DFT results

Ba₄S₅Se₃Si₂ (P1, No. 1) was studied in CAM-B3LYP+SOC (remark: doubtful: it includes the strain energy of another functional's geometry), where its energy of mixing ΔE_mix (reference states: Ba₂SiSe₄ and Ba₂SiS₄, both in space group P21/m) equals 21.24 meV/atom.